Q: What does r2SCAN give for the (100) surface of Al2GeO5 in Cmcm (ending in Al2GeO5 over Al2GeO5)?
A: The surface energy per unit area is 1.23 J/m².